Simulation summary

| compound | system | theory | remark | overall free-energy barrier ΔG‡ (25 °C, largest climb from the reactants or any earlier minimum) [kJ/mol] |
|---|---|---|---|---|
| H3PO4 cleavage of the Si-O bond of Si(OH)3-OSi(CH3)3, a cluster model of a silylated oxide or low-k film, in water | 3 additional explicit water molecules, 1 M etchant, associative pathway, not the lowest path found | ωB97M-V/C-PCM//B3LYP-D4 | this method missed its lab check | 82.8 |